Computed values

According to one-shot HSE06 on r2SCAN+rVV10 orbitals and geometries, an isolated slab with 6 metal-atom layers built from bulk P21/c Hf0.5Zr0.5O2 in the (001) orientation (Hf and Zr in alternate planes, 2×1 cell, bare, doped with 1 Ce for Hf per 53 Å² cell, dopants in the second cation layer at the face with the lower vacuum level before doping) (remark: not checked against measurements) has a ΔE_sol per Ce, C1 CeO2 → m-HfO2 of 0.517 eV per Ce.

At the r2SCAN on r2SCAN+rVV10 geometries level, an unsupported (100) nanosheet comprising 6 cationic layers of orthorhombic Pca21-ZrO2 (polar axis c, 1×2 cell, bare, doped with 1 Ce for Zr per 51 Å² cell, dopants in the outermost cation layer) (remark: not checked against measurements) shows a ΔE_sol per Ce, C1 CeO2 → m-ZrO2 of -0.129 eV per Ce and a ΔE_vac(doped) − ΔE_vac(undoped) with ΔE_vac taken as dopant-side face minus far face of -0.20 eV.